Computed values

Task: estimate the transition-state theory on r2SCAN+rVV10 result for the reaction O-H* + HfI4 → O-HfI3* + HI at a full inhibitor layer of (dimethylamino)trimethylsilane (bound by SiMe3(NMe2) + H* → SiC3H9* + C2H7N; 2.5 per nm²), less one molecule per cell, on amorphous HfO2 with 6.7 OH per nm² (1.19 nm² cell, gas at 10 Pa) (remark: not checked against measurements; one patch of a glass that a learned potential made; the rate leaves out the wait in a deeper state, so may be far too fast; with estimated vibrations).
Answer: Arrhenius activation energy for desorption of the gaseous product at 250 °C 0.49 eV, log10 A (s⁻¹) for desorption of the gaseous product at 250 °C 15.5 and log10 of the desorption rate constant of the gaseous product in s⁻¹ at 250 °C 10.8

Q: What does transition-state theory on rev-vdW-DF2//r2SCAN+rVV10 give for the reaction F* + BuSH → SBu* + HF (BuSH = butanethiol) on a-Si3N4 with 4.3 F/nm² and 4.3 NH/nm² (1.16 nm² cell, gas at 10 Pa) (remark: not checked against measurements; its edge-sharing tetrahedra may be unusually reactive; one patch of a glass that a learned potential made; the slab has a lower form)?
A: The Arrhenius activation energy for desorption of the gaseous product at 250 °C is 0.32 eV and the log10 of the desorption rate constant of the gaseous product in s⁻¹ at 250 °C is 11.9.

Task: estimate the transition-state theory on r2SCAN+rVV10 result for the reaction N-H* + SiMe3(NMe2) → N-SiMe3* + HNMe2 (SiMe3(NMe2) = (dimethylamino)trimethylsilane) on α-cristobalite SiO2(101) with 4.9 NH2 per nm² (1.63 nm² cell, gas at 10 Pa) (remark: not checked against measurements; the slab has a lower form; the surface is metastable, as it has a lower form).
Answer: Arrhenius activation energy for desorption of the gaseous product at 250 °C 0.31 eV, log10 A (s⁻¹) for desorption of the gaseous product at 250 °C 16.0 and log10 of the desorption rate constant of the gaseous product in s⁻¹ at 250 °C 13.0

Task: estimate the transition-state theory on HSE06-D3(BJ)//r2SCAN+rVV10 result for the reaction O-H* + Ta(NMe2)5 → O-Ta(NMe2)4* + HNMe2 (Ta(NMe2)5 = pentakis(dimethylamido)tantalum) on amorphous Al2O3 with 7.2 OH per nm² (1.11 nm² cell, gas at 10 Pa) (remark: not checked against measurements; one patch of a glass that a learned potential made; other bonds change too; the slab has a lower form).
Answer: Arrhenius activation energy for desorption of the gaseous product at 250 °C 0.71 eV and log10 of the desorption rate constant of the gaseous product in s⁻¹ at 250 °C 11.5

Task: estimate the transition-state theory on rev-vdW-DF2//r2SCAN+rVV10 result for the reaction O-H* + Hf(MeCp)2Me2 → O-Hf(MeCp)2Me* + CH4 (Hf(MeCp)2Me2 = dimethylbis(methylcyclopentadienyl)hafnium) on a-TiO2 with a surface OH coverage of 4.1 per nm² (1.46 nm² cell, gas at 10 Pa) (remark: not checked against measurements; one patch of a glass that a learned potential made).
Answer: Arrhenius activation energy for desorption of the gaseous product at 250 °C 0.14 eV and log10 of the desorption rate constant of the gaseous product in s⁻¹ at 250 °C 11.6

Task: estimate the transition-state theory on r2SCAN+rVV10 result for the reaction C4H10O3P* + H2 → BuPO3H2 + H* at a full inhibitor layer of butylphosphonic acid (bound by BuPO3H2 + OH* → PC4H10O3* + H2O; 5.6 per nm²) on model native oxide of Cu: Cu2O(100), bridging OH coverage 5.6 per nm² (1.43 nm² cell, gas at 10 Pa) (remark: this method missed its lab check on layers' densities and losses).
Answer: Arrhenius activation energy for desorption of the gaseous product at 250 °C 1.02 eV, log10 A (s⁻¹) for desorption of the gaseous product at 250 °C 21.1 and log10 of the desorption rate constant of the gaseous product in s⁻¹ at 250 °C 11.3